According to r²SCAN+rVV10, a surface Hf atom (bonded to 6 O, and to F of the adsorbate; 1.9 Å below the adsorbate-free surface's top heavy atom) beside intact adsorbed hexafluoroacetylacetone (enol) on OH-terminated m-HfO₂(1̄11) (terminal OH: 2.3 nm⁻², bridging OH: 2.3 nm⁻²) (adsorbed at an areal density of 0.76/nm²) (remark: at best metastable, as a reacted form is lower; a bond of the surface opens) has a smallest bond length d(Hf–O) of 2.00 Å, a maximum bond distance r_max(Hf–O) of 2.24 Å and a hafnium–fluorine bond distance to the adsorbate of 2.49 Å.